First-principles data

| compound | case | method | remark | log10 A (s⁻¹), reaction from the adsorbed state, 250 °C | lg(k/s⁻¹) for the reaction starting from the adsorbed state, 250 °C |
|---|---|---|---|---|---|
| amorphous SiO2 with 4.1×10¹⁴ OH/cm² | reaction O-[C3H9Si]* + HfCp2Me2 → O-Hf(C5H5)2Me* + [C3H9Si]Me (HfCp2Me2 = bis(cyclopentadienyl)dimethylhafnium) at a full inhibitor layer of (dimethylamino)trimethylsilane (bound by SiMe3(NMe2) + H* → SiC3H9* + C2H7N; 2.8 per nm²), lateral cell area 1.45 nm², under 10 Pa of gas | transition-state theory on r2SCAN+rVV10 | not checked against measurements; a higher saddle may lie on the way; from a constrained structure, not a true saddle; one patch of a glass that a learned potential made; the slab has a lower form; with estimated vibrations | 12.1 | -16.7 |